DFT results

- fcc Ca, [111] axis strained uniaxially by -1.5%: DFT-PBEsol resistivity ρ at 300 K 10.6 μΩ cm [measured: unstrained Ca (Fm-3m): resistivity 3.43 μΩ cm (293 K)]
- W₄GeSi₇ (Pmm2, no. 25): DFT-PBEsol resistivity ρ at 300 K 12.7 μΩ cm
- ScCuSn (P63mc): DFT-r2SCAN (remark: doubtful) resistivity ρ at 300 K 21.6 μΩ cm
- Cu2AgSn2 (P-3m1): DFT-PBEsol resistivity ρ at 300 K 12.4 μΩ cm
- Li₂AuSi (F4̄3m, no. 216), lattice fixed to that of Li₂AuGe: DFT-PBEsol resistivity ρ at 300 K 13.2 μΩ cm
- Pt₂AuCu (P4mm, no. 99): DFT-r2SCAN resistivity ρ at 300 K 7.4 μΩ cm
- Cu₄Ni (C2/m, no. 12), lattice fixed to that of Cu₄Al: DFT-r2SCAN resistivity ρ at 300 K 2.9 μΩ cm [measured: unstrained Cu0.8Ni0.2 (alloy, Fm-3m): resistivity 26 μΩ cm (295 K, as received)]
- TiSb₂ (I4/mmm, no. 139): DFT-PBEsol resistivity ρ at 300 K 28.6 μΩ cm
- BaSrPtSi (R3m, no. 160): DFT-PBEsol resistivity ρ at 300 K 86.8 μΩ cm
- Mo₂RhCu (Pmmm, no. 47), lattice fixed to that of Mo₂RhPt: DFT-PBEsol resistivity ρ at 300 K 18.5 μΩ cm
- Zr₂SnC MAX phase: DFT-r2SCAN resistivity ρ at 300 K 17.5 μΩ cm
- Mo₂GaC (R3m, no. 160): DFT-r2SCAN resistivity ρ at 300 K 18.3 μΩ cm